Calculated properties

Compound; Symmetry; Case; Functional; Remark; Isotropic ²⁹Si hyperfine parameter A_iso [MHz]; Anisotropic ²⁹Si hyperfine constant b (A∥ = a + 2b) [MHz]
c-elemental silicon; -; iron–gallium complex (Fe_i–Ga_Si), charge +1, spin 2, about Cs symmetry, nucleus: Si with 4 Si at 2.35 to 2.42 Å and 1 Fe at 2.46 Å, 2.46 Å from the atom with the most spin, mean of 2 alike; DD-PBE0 on HSE06 geometries; the isotropic part lacks core polarization; 2.78; 1.15
4H-SiC; P63mc; O on C's site next to a vacancy of Si, 4H polytype, charge 0, spin 1, on the hexagonal site of C and the quasi-cubic site of Si, about Cs symmetry, nucleus: Si with 4 C at 1.82 to 1.90 Å, 1.82 Å from the atom with the most spin, mean of 2 alike, the higher in isotropic coupling's size of 2 such; r2SCAN on HSE06 geometries; the isotropic part lacks core polarization; 14.1; 0.11